Calculated properties

Cd₃SeTe₂ [Cm]; r2SCAN; E_form: -0.61 eV/atom
SnZnSe₂ [R3m]; PET-MAD-S 1.6+D3(BJ) (machine-learned potential); E_form: -0.51 eV/atom
(100) ordered W₀.₅Mo₀.₅Si₂ surface [C2/m], 7.9 Å slab; PBEsol (remark: doubtful: it includes the strain energy of another functional's geometry); γ_surf: 2.63 J/m²
ordered SnS₀.₅Se₀.₅ [Pmc2₁], nanosheet, number of layers: 2; rev-vdW-DF2; cleaving energy: 0.49 J/m²
(112̄0) KNdO₂ surface [R3̄m], 7.2 Å slab; PBE; mean NN distance: 2.348 Å; separation of the film's two opposite outermost atomic planes: 5.693 Å; shortest interatomic distance d_min: 2.201 Å
Sr₂HfGeO₆ [Fm3̄m]; PBE; E_form: -2.78 eV/atom
(101̄0) 2H-SiC surface, H-passivated thin film, t = 10.7 Å; r2SCAN; CBM depth below vacuum: 2.00 eV
ordered GaTe₀.₇₅Se₀.₂₅ [P3m1], Br atom occupying a Te lattice site (site 2 of 3), substitution level 1/12; PBE+D3(BJ) (remark: doubtful); substitution energy E_sub: -0.03 eV